Calculated properties

DFT (LDA) predicts that trigonal Zr2TiRe8Al (space group P3m1, no. 156) (remark: doubtful: it includes the strain energy of another functional's geometry) has an energy of mixing from Ti3Re8Al and Zr3Re8Al in the P3m1 structure of -0.522 meV/atom.